DFT results

Task: estimate the r2SCAN result for ordered Ge4.5Si12.5P (space group Cm) (middle pair) (remark: doubtful).
Answer: interaction energy of the pair (negative for attraction) -0.086 eV

Task: estimate the PBEsol result for a neutral Sn-on-Hf antisite (8-fold site) in Hf2SnSiO8 (space group I-4m2) (24-atom cell, from the pure elements).
Answer: formation energy 6.92 eV

Task: estimate the PBE result for O_N (site 2 of 6) in HfZr2Ti3N6 (space group P3m1) (4.17% O).
Answer: lattice constant a 3.134 Å, lattice constant c 15.28 Å, mean distance from the doped site to its 6 nearest neighbours 2.292 Å and change in volume per atom 0.081 %

Task: estimate the PBEsol result for the (11-20) surface of GaAlSb2 (space group R3m) (8.8 Å film) (remark: doubtful: it includes the strain energy of another functional's geometry).
Answer: surface energy 0.59 J/m²

Task: estimate the PET-OMAD-S (machine-learned potential) result for the ordered Sn0.5Si0.5O2 (110) surface (space group I41/amd) (9.3 Å film).
Answer: surface energy 1.19 J/m²

Q: What does HSE06 give for an isolated sheet of tungsten ditelluride?
A: The electron affinity is 3.30 eV.

Q: What does r2SCAN give for the Ga2AlPAs2 (010) surface (space group Imm2) (11.9 Å film)?
A: The ionization potential is 5.46 eV.

Task: estimate the PBEsol+D3(BJ) result for the (110) surface of tetragonal GeS2 (space group I-42d) (7.9 Å film).
Answer: electron affinity 4.42 eV

Task: estimate the PW91 result for the orthorhombic silver indium sulfide (100) surface (10.5 Å film).
Answer: ionization potential 5.77 eV

Task: estimate the r2SCANh result for MgHfTiO5 (space group Amm2).
Answer: computed band gap 4.38 eV

Q: What does HSE06 give for ordered W0.25Mo0.75O3 (space group Amm2)?
A: The computed band gap is 1.14 eV.

Q: What does PBE give for Zr_Na in NaCuAs (space group P63/mmc) (1 in 8) (remark: doubtful)?
A: The density of states within about 0.4 eV of the Fermi level is 0.439 states/eV per atom.